Simulation summary

According to r2SCAN+rVV10, orthorhombic Cu₃TaTe₂Se₂ (Cmm2) (remark: without LO-TO splitting) has a maximum zone-center phonon frequency (no LO-TO splitting) of 275 cm^-1.